DFT results

compound & space group & method & result \\
\hline
TiAu$_{4}$Zn$_{5}$ & P4/mmm & r²SCAN & magnetisation 0.074 T; spin polarisation at Fermi level -2 % \\
Hf$_{4}$Zn$_{3}$Ga & Pmmm & r²SCAN & electrons per atom (filled shells, Ga 4p) 2.6; band centre from the Fermi level (filled shells, Ga 4p) -2.95 eV \\